DFT results

When Na2LaScSeS3 (Pm, No. 6) is calculated with r2SCAN meta-GGA, the hole mass (harmonic mean over directions) is 0.678 m_e. We ran rigid-ion Morse (force field) on SrCaTi2SnO8 (Cm, No. 8) (remark: doubtful: the cell is unstable against strain in DFT) and found that its bulk modulus is 112 GPa. When rock-salt TaC (Fm-3m) (+1.5% uniaxial strain along [111]) is calculated with PET-MAD-S 1.6 (machine-learned potential), the lowest optical phonon at the zone centre (negative if imaginary) is 506.9 cm⁻¹. We ran HSE06 hybrid DFT on Ti2GaC (R-3m, No. 166) and found that its formation energy is -0.87 eV/atom. We ran DFT (PBEsol) on TiCu (Pmmm) (on the lattice of TiIr) and found that its magnetic moment is 0.43 μB/atom. When Sc3GaN4 (Pmmm, No. 47) (+0.8% biaxial strain in the (010) plane) is calculated with PBEsol on HSE06 bands+SOC, the electron mobility at 300 K (mean over directions) is 362.5 cm²/(V s), the electron mobility at 300 K (in the strained plane, on average) is 498.6 cm²/(V s), the electron mobility at 300 K (normal to the strained plane) is 90.38 cm²/(V s), the hole mobility at 300 K (mean over directions) is 185.2 cm²/(V s), the hole mobility at 300 K (in the strained plane, on average) is 211.3 cm²/(V s) and the hole mobility at 300 K (normal to the strained plane) is 132.9 cm²/(V s). We ran r²SCAN+D3(BJ) on Sc2GaAl2N5 (R3m, No. 160) and found that its volume is 9.6 Å³/atom. We ran DFT (PBEsol) on Y2VBiO8 (I-4m2, No. 119) and found that its shear modulus (Hill average) is 41.34 GPa, its Young's modulus (Hill average) is 111.8 GPa, its elastic constant C11 is 203.0 GPa, its elastic constant C12 is 62.62 GPa and its elastic constant C13 is 86.60 GPa.